At the optB88-vdW//rev-vdW-DF2 level, the reaction MoOCl4* → MoCl4* + O* on Mo(321) precovered with 5.4 Al per nm² (1.11 nm² cell) (remark: the same calculation in rev-vdW-DF2 missed its lab check on clean surfaces' barriers) shows a transition-state energy referenced to the vapor-phase reactant of -4.86 eV.
According to r2SCAN+rVV10//rev-vdW-DF2, the reaction Ru(cymene)(chd)* → Ru(cyclo[CH2CHCHCHCHCH])(cymene)* + H* on Ru(10-15) precovered with 5.9 CO per nm² (1.69 nm² cell, chd: 1,3-cyclohexadiene, cymene: p-cymene) (remark: the same calculation in rev-vdW-DF2 missed its lab check on clean surfaces' barriers; the barrier may be too high, as the path starts above the reactants' lowest state; any barrier to entering the layer is left out) has a transition-state energy referenced to the vapor-phase reactant of -4.88 eV.
At the optB88-vdW//rev-vdW-DF2 level, the reaction Rh(EtCp)(cod)* → Rh(cod)* + (EtCp)* on Rh(111) precovered with 7.6 O per nm² (1.57 nm² cell, cod: 1,5-cyclooctadiene) (remark: the same calculation in rev-vdW-DF2 missed its lab check on clean surfaces' barriers; the layer has a lower arrangement that the search missed; the layer rearranges into a higher form than its reference, and a lower one may exist; the search may have missed a lower arrangement of the layer; any barrier to entering the layer is left out; the saddle is mainly another motion than the bond's breaking) shows a transition-state energy referenced to the vapor-phase reactant of -0.24 eV.
According to r2SCAN+rVV10//rev-vdW-DF2, the reaction Al(N(CH3)2)2(Cp)* → Al(N(CH3)2)2* + (Cp)* on Al/Cu-terminated θ-CuAl2(101) (remark: the same calculation in rev-vdW-DF2 missed its lab check; the saddle has no imaginary mode on a rigid slab) has a transition-state energy referenced to the vapor-phase reactant of -2.32 eV.
At the r2SCAN+rVV10//rev-vdW-DF2 level, the reaction Ir(MeCp)(cod)* → Ir(MeCp)* + cod* on Ir(211) precovered with 5.5 H per nm² (1.82 nm² cell, cod: 1,5-cyclooctadiene) (remark: the same calculation in rev-vdW-DF2 missed its lab check on clean surfaces' barriers; the barrier may be far too high, as the path may not begin at the reactant's lowest pose; a lower path may have been missed; any barrier to entering the layer is left out) shows a transition-state energy referenced to the vapor-phase reactant of -2.94 eV.
According to rev-vdW-DF2, H loss from SiH2I2* to give SiHI2* and H* on the Si-terminated (112) facet of tetragonal-phase MoSi2 already carrying 6.5 Br adatoms per nm² (1.24 nm² cell) (remark: this method missed its lab check on clean surfaces' barriers; the layer has a lower arrangement that the search missed; the surface itself rearranges; the layer rearranges into a higher form than its reference, and a lower one may exist) has a transition-state energy referenced to the vapor-phase reactant of 1.10 eV.